Computed values

- La4BiAs3 [Pmmm]: r²SCAN+rVV10 average La Bader charge 1.65 e, average Bi Bader charge -1.49 e, average As Bader charge -1.70 e
- Cs2Ti2S9 [R3]: r²SCAN+rVV10 average Cs Bader charge 0.84 e, average Ti Bader charge 1.78 e, average S Bader charge -0.58 e